Simulation summary

An In atom (bonded to 6 O at 2.04 to 2.40 Å) in amorphous InGaZnO4 generated with a cooling rate of 3 K/ps (defect-free quenched configuration #1) was studied in r2SCAN with semicore states (remark: such values missed their lab check, which had only other elements; a learned potential made the glass; the sign means little, as η is near 1), where its ¹¹⁵In NQCC (C_Q) equals -230 MHz.